First-principles data

At the PBEsol level, YTl2InCl6 (R3, #146) shows an elastic Debye temperature of 100.3 K.